| compound | system | functional | remark | post-relaxation distance from the vacant lattice site to the closest Si [Å] | post-relaxation distance from the vacant lattice site to the closest O [Å] | post-relaxation distance from the vacant lattice site to the closest Hf [Å] | post-relaxation distance from the vacant lattice site to the closest Co [Å] | distance from the moved O to the nearest Si after relaxation [Å] | distance from the moved O to the nearest O (after relaxation) [Å] |
|---|---|---|---|---|---|---|---|---|---|
| Pca2_1 HfO$_2$(001) ferroelectric capacitor with Co-terminated CoSi$_2$(001) electrodes under short-circuit boundary conditions | 8 cation planes thick, fluorite-type CoSi2 strained to fit the film, abrupt single-domain model, polarization counted from cubic fluorite, polarized from bottom to top, with one O moved from the film's outermost layer into the electrode at the bottom interface, one per 52 Å², neutral cell | r²SCAN+rVV10 | not checked against measurements; the electrode is strained by up to 5.6% | 2.46 | 2.28 | 1.98 | 1.76 | 1.68 | 2.51 |